First-principles data

Task: estimate the r2SCAN result for InAl5Sb6 (Pm).
Answer: formation energy -0.25 eV/atom